{"compound": "wurtzite ZnSe", "space_group": "P63mc", "method": "r2SCAN", "electric field gradient V_zz at Zn [×10²¹ V/m²]": 0.022, "asymmetry parameter of the electric field gradient at Zn": 0.00, "Zn quadrupolar coupling magnitude [MHz]": 0.066, "highest ν_NQR(Zn) [MHz]": 0.020, "electric field gradient V_zz at Se [×10²¹ V/m²]": 0.69, "asymmetry parameter of the electric field gradient at Se": 0.00}
{"compound": "Sr6CaSn(BO3)6", "space_group": "R-3", "method": "r2SCAN", "electric field gradient V_zz at Sr [×10²¹ V/m²]": 6.69, "asymmetry parameter of the electric field gradient at Sr": 0.73, "Sr quadrupolar coupling magnitude [MHz]": 49.4, "highest ν_NQR(Sr) [MHz]": 7.86, "electric field gradient V_zz at Ca [×10²¹ V/m²]": -1.68, "asymmetry parameter of the electric field gradient at Ca": 0.00}
{"compound": "Sr2MgSn8", "space_group": "P4/mmm", "method": "r2SCAN", "electric field gradient V_zz at Mg [×10²¹ V/m²]": 0.09, "asymmetry parameter of the electric field gradient at Mg": 0.00, "Mg quadrupolar coupling magnitude [MHz]": 0.415, "highest ν_NQR(Mg) [MHz]": 0.125}
{"compound": "Cs2B12Cl12", "space_group": "Fm-3", "method": "r²SCAN+rVV10", "electric field gradient V_zz at Cs [×10²¹ V/m²]": 0.00, "electric field gradient V_zz at B [×10²¹ V/m²]": 0.77, "asymmetry parameter of the electric field gradient at B": 0.06, "B quadrupolar coupling magnitude [MHz]": 0.752, "highest ν_NQR(B) [MHz]": 0.376, "electric field gradient V_zz at Cl [×10²¹ V/m²]": 23.5}